- strontium and tungsten co-doped HfO2, antipolar orthorhombic phase (Pbca), at 6.25% and 6.25% of cation sites, respectively, zero stress, one Hf28Sr2W2O64 special quasirandom structure (SQS): r2SCAN+rVV10 effective coordination number of Sr 6.9, mean bond length of Sr 2.386 Å, effective coordination number of Hf 6.7, mean bond length of Hf 2.132 Å, effective coordination number of W 6.6, mean bond length of W 1.983 Å